DFT results

Task: estimate the DFT (r2SCAN) result for NiPd2Cu (space group R-3m).
Answer: atomic volume 13.3 A^3/atom

Task: estimate the DFT (r2SCAN) result for As3 Cu2 La2 O1 (space group P2_1/m, #11).
Answer: N(EF) 0.48 per eV per atom

Task: estimate the DFT (r2SCAN) result for Ir2 Sb1 Sn1 Sr1 (space group P4/nmm, #129).
Answer: average atomic basin volume of strontium from Bader analysis 18.1 Å^3, average atomic basin volume of iridium from Bader analysis 25.2 Å^3, average atomic basin volume of tin from Bader analysis 19.6 Å^3 and average atomic basin volume of antimony from Bader analysis 21.5 Å^3

Task: estimate the hybrid DFT (HSE06) result for Br6 Pd1 Se2 (space group P-1, #2).
Answer: calculated electronic band gap 2.25 eV

Task: estimate the DFT (r2SCAN) result for C3 S1 Se4 Y8 (space group R-3m, #166).
Answer: colour parameter L* 61, colour parameter a* -3, CIELAB yellow-blue coordinate b* 6 and C* value in CIELAB color space 7

Task: estimate the DFT (r2SCAN) result for ZrBi (space group Cmcm).
Answer: single-crystal elastic constant C44 37.9 GPa, single-crystal elastic constant C55 70.0 GPa and single-crystal elastic constant C66 68.4 GPa

Task: estimate the r²SCAN+rVV10 result for SeS (selenium monosulfide) (space group P2_12_12_1, #19).
Answer: ∂Eg/∂p -105 meV/GPa, calculated ∂Eg/∂(ln V) 1.31 eV, calculated rate of change of the minimum vertical gap with the natural logarithm of volume 0.63 eV and inverse volume compressibility 12.4 GPa

Task: estimate the DFT (r2SCAN) result for Ag8 Al3 Sr3 (space group C2/m, #12).
Answer: reflectance at 450 nm 59 %, reflectance at 550 nm 63 %, reflectance at 633 nm 66 % and reflectance at 650 nm 67 %

Q: What does DFT (r2SCAN) give for Ga2 La1 Zn2 (space group I4/mmm, #139) (remark: metallic, and in good metals electrons carry most of the heat)?
A: The ratio of bulk to shear moduli (K/G) is 1.76, the speed of sound (longitudinal) is 4.45 km s⁻¹, the transverse sound velocity is 2.53 km s⁻¹, the mean sound speed is 2.81 km s⁻¹, the Debye characteristic temperature is 311 K and the minimum lattice contribution to the thermal conductivity is 0.73 W/(m K).

Q: What does r²SCAN+U shifted to the HSE06 gap give for Cl8 Mn3 Na2 (space group C2/m, #12)?
A: The refractive index at 589 nm normal to the bc plane is 1.72, the c-axis refractive index at 589 nm is 1.73 and the nb(589 nm) is 1.73.

Task: estimate the DFT (r2SCAN) result for Sb-121 Moessbauer spectrometry of full-Heusler Rh2MnSb (space group Fm-3m, #225).
Answer: δ(Sb) relative to InSb 3.20 mm/s and Sb quadrupole interaction eQV_zz 0.00 mm/s

Q: What does r²SCAN+rVV10 give for Ba1 Mn1 Se4 Sn1 (space group Fdd2, #43)?
A: The distance between the nearest manganese and selenium atoms is 2.50 Å, the distance between the nearest tin and selenium atoms is 2.52 Å and the distance between the nearest barium and selenium atoms is 3.35 Å.